At the HSE06 hybrid DFT level, N substituting for O in Hf3ZrO (space group Pm-3m) (25% N) shows a DOS within ~0.4 eV of E_F of 0.572 states/eV per atom.
According to rMS-RPBEl, VCo2Sn3 (space group Cmmm, #65) has a DOS within ~0.4 eV of E_F of 0.622 states/eV per atom, a spin polarization near E_F of -7.99 % and a largest local spin magnetic moment μ_spin of 1.907 μ_B.